{"compound": "AlBiO3", "space_group": "P-3m1, No. 164", "method": "r2SCAN", "V/N [A^3/atom]": 12}